First-principles data

| crystal | space group | functional | remark | net moment [μB per atom] |
|---|---|---|---|---|
| ordered TiGe0.75Si0.25 | #11 | GGA-PBEsol | - | 0.00 |
| γ-lithium boronitride | - | r²SCAN | - | 0.00 |
| Ni5RhIn3Ge3 | #25 | r²SCAN | the magnetic order is undecided | 0.06 |
| CaSbO3 | #14 | r²SCAN | - | 0.00 |